First-principles data

MgIn₂SnO₆ (R3, rhombohedral) was studied in OFR2, where its formation energy equals -1.94 eV/atom. Co₄Ni (I4/m, tetragonal) was studied in r2SCAN+rVV10, where its formation energy equals -0.01 eV/atom. Within r2SCAN, InAl₄N₂P₃ (R3m, rhombohedral) is found to have a formation energy of -0.62 eV/atom. Within PET-OMat-S (machine-learned potential), ZrNbFeCo₃ (R3m, rhombohedral) is found to have a formation energy of -0.22 eV/atom. Within vdW-DF3-opt1, SbH₄Br (P4/nmm, tetragonal) is found to have a formation energy of 0.01 eV/atom. Within r2SCAN, WSnS₃Se (Imm2, orthorhombic) is found to have a formation energy of -0.51 eV/atom. Mo₃Zn₂N (P4₁32, cubic) was studied in SevenNet-0+D3(BJ) (machine-learned potential), where its formation energy equals -0.30 eV/atom. V₂OF₄ (C2/c, monoclinic) was studied in vdW-DF2 (remark: doubtful: it includes the strain energy of another functional's geometry), where its formation energy equals -3.02 eV/atom. Within HSE06, Ba₄CuAu₂ (C2/m, monoclinic) is found to have a formation energy of -0.39 eV/atom. Within SCAN+rVV10, ZrPtS₃Te (P3m1, trigonal) (remark: doubtful: it includes the strain energy of another functional's geometry) is found to have a formation energy of -1.15 eV/atom. HfTa₂Se₆ (C2/m, monoclinic) was studied in r2SCAN+D3(BJ), where its formation energy equals -1.10 eV/atom. Within optPBE-vdW, a freestanding sheet of copper(II) tetracyanoborate (remark: doubtful: it includes the strain energy of another functional's geometry) is found to have a formation energy of 0.30 eV/atom. Within PBEsol, CdHg₂Zn₂S₅ (R3m, rhombohedral) is found to have a formation energy of -0.51 eV/atom. germanium selenide (Imm2, orthorhombic) was studied in optB88-vdW (remark: doubtful: it includes the strain energy of another functional's geometry), where its formation energy equals -0.22 eV/atom. Measurements on GeSe (Pnma) find a formation enthalpy of -50.3 kJ/mol, or -0.26066 eV/atom (298.15 K). Within PBEsol, Cu₃VSe₃S (R3m, rhombohedral) is found to have a formation energy of -0.51 eV/atom. Ta3Mo (P4/nmm) was studied in HSE06 (remark: doubtful: it includes the strain energy of another functional's geometry), where its formation energy equals -0.12 eV/atom.